Calculated properties

| Formula | Symmetry | Case | Theory | Remark | Result |
|---|---|---|---|---|---|
| AgPd₅Ca₆ | #65 | (010) slab, 14.9 Å thick film | DFT-r2SCAN | - | calculated energy band gap 0.00 eV |
| Gd₃SbO₃ | #12 | Ba dopant on a Gd site (BaGd) (site 2 of 3), 8.33% Ba doping | HSE03 | not the ground state; doubtful: the k-mesh, or the interpolation on it, may be too coarse | net μ_spin per cell 76 μ_B |
| GaAg₂Ca | #166 | (10-10) slab, 7.8 Å thick film | DFT-HSE06 | doubtful: it includes the strain energy of another functional's geometry | surface energy γ 0.76 J m-2 |
| BaCaAs2 | P-6m2 | - | HISS+SOC | - | calculated energy band gap 0.63 eV |
| beta-HCoO₂ | - | (11-20) slab, 11.4 Å thick film | DFT-PBEsol | - | net spin moment 0.16 μB/atom |
| AlWN₂ | #156 | (11-20) slab, 6.0 Å thick film | MS-PBEl | - | electron affinity 3.54 eV |
| YLuSc2InN5 | C2 | - | DFT-HSE06 | - | volumetric mass density 7.060 g/cm^3; avg. NN distance rNN 2.283 Å; length of lattice vector a 5.682 Å; b-axis lattice constant 16.56 Å; c 5.714 Å; β angle of the conventional unit cell 109.5 deg |
| anticotunnite magnesium silicide | - | (001) slab, 8.0 Å thick film | DFT-PBEsol | - | work function Φ 3.62 eV |